Computed values

We ran r2SCAN on migration of the Sc_Al–Vac_Al pair in theta-alumina (path: the lowest for long-range travel along one line, charge -3) (remark: a rival form or path lies close; it may have changed its form; not checked against measurements) and found that its migration energy at -2% biaxial strain in the (001) plane is 2.605 eV.